BaMgPt2O6 [C2221]; r2SCAN; volume 15.0 Å³/atom
hexagonal close-packed Re; r2SCAN; shear modulus 182 GPa; Young's modulus 472 GPa [expt.: shear modulus 178 GPa (hexagonal), Young's modulus 470 GPa (hcp)]
Zn3P2 [I-42d, #122]; r2SCAN; density 4.74 g/cm³; cohesive energy 2.45 eV/atom [expt.: Zn3P2 (tetragonal, P42/nmc): density 4.54 g/cm³ (X-ray)]
ordered GeSb0.5As1.5 [Pbam, #55]; r2SCAN+rVV10; formation energy -0.05 eV/atom